B1 MgO, Li_{Mg}-Va_{O} pair, charge 0, spin 1/2, about C4v symmetry, nucleus: Mg with 5 O at 2.04 to 2.12 Å, 3.12 Å from the atom with the most spin, mean of 4 alike by HSE06 (remark: the isotropic part lacks core polarization) -> isotropic hyperfine constant a(²⁵Mg) -13.0 MHz, anisotropic ²⁵Mg hyperfine coupling constant b (A∥ = a + 2b) -1.47 MHz